Computed values

CaMnGeO4 (Pnma) by r²SCAN+U → closest Ge–O contact distance 1.74 angstrom, closest Mn–O contact distance 2.20 angstrom, closest Ca–O contact distance 2.31 angstrom
Al2Ga2MgSr (No. 164) by r²SCAN → closest Ga–Al contact distance 2.62 angstrom, closest Mg–Al contact distance 2.94 angstrom, closest Sr–Ga contact distance 3.37 angstrom
BaCa2Cu (P4/mmm) by r²SCAN → closest Ca–Cu contact distance 3.13 angstrom, NN Ba–Ba separation 3.72 angstrom
SnPt3La2 (No. 194) by r²SCAN → NN Pt–Pt separation 2.62 angstrom, closest Pt–Sn contact distance 2.62 angstrom, closest La–Pt contact distance 3.25 angstrom
Co2Fe3VP6O24 (No. 1) by r²SCAN+U → closest P–O contact distance 1.50 angstrom, closest V–O contact distance 1.79 angstrom, closest Fe–O contact distance 1.91 angstrom, closest Co–O contact distance 2.12 angstrom
SrRbBrCl2 (No. 127) by r²SCAN+rVV10 → closest Sr–Cl contact distance 2.83 angstrom, closest Sr–Br contact distance 2.99 angstrom, closest Rb–Cl contact distance 3.48 angstrom
Ga4Cu6La (No. 187) by r²SCAN → closest Cu–Ga contact distance 2.45 angstrom, closest La–Ga contact distance 3.14 angstrom
CeHS (No. 194) by r²SCAN → closest Ce–H contact distance 2.30 angstrom, closest Ce–S contact distance 2.98 angstrom
Rb2OSeCl4 (No. 63) by r²SCAN+rVV10 → closest O–Se contact distance 1.60 angstrom, closest Se–Cl contact distance 2.51 angstrom, closest Rb–O contact distance 3.24 angstrom, closest Rb–Cl contact distance 3.28 angstrom
ScLa3Te6 (No. 58) by r²SCAN+rVV10 → closest Sc–Te contact distance 2.80 angstrom, closest La–Te contact distance 3.17 angstrom
Mo2Sc5C7 (No. 65) by r²SCAN → NN C–C separation 1.34 angstrom, closest Mo–C contact distance 2.04 angstrom, closest Sc–C contact distance 2.29 angstrom
RuMnP (No. 14) by r²SCAN → closest Mn–P contact distance 2.29 angstrom, closest Ru–P contact distance 2.35 angstrom
Mn2SrPN2 (No. 4) by r²SCAN → closest Mn–N contact distance 1.74 angstrom, closest Mn–P contact distance 2.27 angstrom, closest Sr–N contact distance 2.63 angstrom
T2-phase Nb5GeB2 by r²SCAN → NN B–B separation 2.02 angstrom, closest Nb–B contact distance 2.41 angstrom, closest Nb–Ge contact distance 2.69 angstrom
La3FeO6 (Cmc21) by r²SCAN+U → closest Fe–O contact distance 1.89 angstrom, closest La–O contact distance 2.34 angstrom
AlLa2Ge3 (No. 44) by r²SCAN → closest Al–Ge contact distance 2.44 angstrom, NN Ge–Ge separation 2.46 angstrom, closest La–Ge contact distance 3.20 angstrom
Rb2Sn2SbP (P3m1) by r²SCAN+rVV10 → closest Sn–P contact distance 2.71 angstrom, closest Sn–Sb contact distance 2.85 angstrom, closest Rb–P contact distance 3.37 angstrom, closest Rb–Sb contact distance 3.61 angstrom
Pt12RuNi3 (No. 123) by r²SCAN → closest Ni–Pt contact distance 2.72 angstrom, NN Pt–Pt separation 2.72 angstrom, closest Ru–Pt contact distance 2.74 angstrom
Pb4Pt (No. 125) by r²SCAN → closest Pt–Pb contact distance 2.92 angstrom
MnTl2Br5 (No. 123) by r²SCAN+U+rVV10 → closest Mn–Br contact distance 2.53 angstrom, closest Tl–Br contact distance 3.57 angstrom
Hf4Pd15Au (P4/mmm) by r²SCAN → closest Hf–Pd contact distance 2.71 angstrom, NN Pd–Pd separation 2.80 angstrom, closest Pd–Au contact distance 2.81 angstrom
Bi2Sr5O2 (No. 123) by r²SCAN+rVV10 → closest Sr–O contact distance 2.41 angstrom, closest Sr–Bi contact distance 3.36 angstrom
K2LiVO4 (Cmc21) by r²SCAN → closest V–O contact distance 1.71 angstrom, closest Li–O contact distance 1.86 angstrom, closest K–O contact distance 2.66 angstrom
CrMo5Si2 (No. 115) by r²SCAN → closest Mo–Cr contact distance 2.39 angstrom, NN Mo–Mo separation 2.42 angstrom, closest Mo–Si contact distance 2.65 angstrom